{"compound": "Si dangling bond (backed by three Si) with added SH near the interface of nitrided SiO2 on Si(001)", "system": "d_int = 1.4 Å (in Si, from interface #1)", "method": "DFT-HSE06", "remark": "one site in one model; shallow levels aren't counted; a lower structure may be missing; its depth differs with its charge", "equilibrium charge state for any Fermi level position in the Si gap [e]": 0.00}